First-principles data

PET-OMAD-S+D3(BJ) (machine-learned potential) run on Cs2PbSnI6 (Pmc2_1, orthorhombic) finished: formation energy = -1.32 eV per atom
SevenNet-0 (machine-learned potential) run on AuLi2Cl3 (Cmcm, orthorhombic) finished: formation energy = -1.26 eV per atom